DFT results

We ran RPBE//r²SCAN+rVV10 on the reaction Me* → CH2* + H* (ligand's decomposition on a metal; following CH4 → Me* + H) on uncovered Ru(0001) surface (periodic surface cell, 1.01 nm²) (remark: not checked against measurements) and found that its reaction energy is -0.09 eV.

We ran r²SCAN+rVV10 on the reaction Mo(NtBu)2(NMe2)2 → Mo(NtBu)(NMe2)2* + NtBu* (Mo(NtBu)2(NMe2)2 = bis(tert-butylimido)bis(dimethylamido)molybdenum) at a full inhibitor layer of ethanol (bound by EtOH → C2H5O* + ½ H2; 5.9 per nm²), less one molecule per cell, on bare Mo(110) slab (simulation cell cross-section 1.54 nm²) (remark: not checked against measurements; a product has no bond to the surface, and might desorb; the reference layer relaxed to a lower form) and found that its reaction energy to the adsorbed products, relative to the separated reactants is 2.65 eV.

We ran r²SCAN+rVV10//rev-vdW-DF2 on PH* + * → H* + P* on Al-terminated θ-CuAl2(001), with * a surface site (remark: not checked against measurements) and found that its ΔE_r (each adsorbed species calculated separately) is -0.24 eV.

When the reaction Al(N(CH3)2)2* + TiCl4* → Al(N(CH3)2)2Cl* + TiCl3* on Al-terminated γ-TiAl(110) is calculated with optB88-vdW//rev-vdW-DF2 (remark: this method puts whole depositions too far uphill), the ΔE_r (each adsorbed species calculated separately) is 0.11 eV.

When the reaction Cl* + BuSH → SBu* + HCl (BuSH = butanethiol) on alpha-cristobalite SiO2(101) with a surface Cl concentration of 4.9 atoms nm⁻² (simulation cell cross-section 1.63 nm²) is calculated with ωB97M-V//r²SCAN+rVV10 with a CCSD(T) cluster correction (remark: not checked against measurements), the reaction energy to the adsorbed products, relative to the separated reactants is -0.06 eV, the ΔE_rxn (separated reactants → separated products) is 0.20 eV and the reaction energy for desorption of the gaseous product is 0.26 eV.

We ran optB88-vdW//rev-vdW-DF2 on the decomposition of surface-bound Ru(CO)3 to surface-bound Ru(CO)2 and CO on aluminum-terminated RuAl(100) (remark: this method puts whole depositions too far uphill) and found that its ΔE_r (each adsorbed species calculated separately) is 0.87 eV.

We ran r²SCAN+rVV10 on the reaction [C2H3O2]* + Hf(NMe2)4 → NMe2* + [C2H3O2]Hf(NMe2)3* (Hf(NMe2)4 = tetrakis(dimethylamido)hafnium) at a full inhibitor layer of acetic acid (bound by AcOH → C2H3O2* + ½ H2; 6.7 per nm²), less one molecule per cell, on bare Cu(111) slab (simulation cell cross-section 1.48 nm²) (remark: not checked against measurements) and found that its reaction energy to the adsorbed products, relative to the separated reactants is -1.03 eV.

We ran optB88-vdW//r²SCAN+rVV10 on the reaction MoCl5 → MoCl4* + Cl* at a full inhibitor layer of acetylacetone (enol) (bound by Hacac → C5H7O2* + ½ H2; 2.7 per nm²) on bare W(110) slab (simulation cell cross-section 1.48 nm²) (remark: not checked against measurements; other bonds change too; the inhibitors move aside, over an unknown barrier) and found that its reaction energy to the adsorbed products, relative to the separated reactants is -1.16 eV.

We ran optB88-vdW//rev-vdW-DF2 on the reaction Ti(N(CH3)2)2(NH2)Cl2* → Ti(N(CH3)2)2Cl2* + NH2* on N/Ti-terminated TiN(100) (remark: this method puts whole depositions too far uphill) and found that its ΔE_r (each adsorbed species calculated separately) is 0.34 eV.

When the reaction Mo(CO)6 → Mo(CO)5* + CO at a full inhibitor layer of (dimethylamino)dimethyl(octyl)silane (bound by SiMe2(nOct)(NMe2) + H* → SiC10H23* + C2H7N; 2.7 per nm²), less one molecule per cell, on amorphous Al2O3 with 7.2 OH/nm² (simulation cell cross-section 1.11 nm²) is calculated with ωB97M-V//r²SCAN+rVV10 (remark: not checked against measurements; one patch of a glass that a learned potential made; the separated products may be too high; the slab has a lower form), the ΔE_rxn (separated reactants → separated products) is 0.72 eV.

We ran optB88-vdW//rev-vdW-DF2 on CH3CH* → CH2CH* + H* on the N-terminated ε-TaN(10-11) surface (remark: not checked against measurements) and found that its ΔE_r (each adsorbed species calculated separately) is -0.66 eV.

We ran RPBE//rev-vdW-DF2 on CH3CNH* dissociation to CH2CNH* + H* at the (111) surface of rhodium (remark: not checked against measurements) and found that its ΔE_r (each adsorbed species calculated separately) is 0.35 eV.

When the reaction SiH3* → SiH* + H2(g) (elimination from an adsorbed fragment; the group's H leaves with one of its own H atoms) at two bonded surface atoms (Ge-SiH3 and Ge-H) on Ge(110) surface with all other surface sites capped by H (periodic surface cell, 1.36 nm²) is calculated with ωB97M-V//r²SCAN+rVV10 with a CCSD(T) cluster correction (remark: not checked against measurements), the reaction energy ΔE_r to the isolated products is 2.25 eV, the E_rxn, adsorbed final state, no desorption is 2.16 eV and the energy cost of desorbing the gaseous product from the surface is 0.08 eV.

When the reaction Ti(N(CH3)2)2(Cp)* → Ti(N(CH3)2)2* + (Cp)* on Si-terminated TiSi(210) (axes b < c < a) is calculated with r²SCAN+rVV10//rev-vdW-DF2 (remark: this method puts whole depositions too far uphill), the ΔE_r (each adsorbed species calculated separately) is 0.39 eV.